{"compound": "LiCuAg2Cl4", "space_group": "I-42m, no. 121", "method": "WC", "remark": "doubtful: it includes the strain energy of another functional's geometry", "energy of mixing ΔE_mix (reference states: LiAg3Cl4 and LiCu3Cl4, both in space group I-42m) [meV/atom]": 4.025}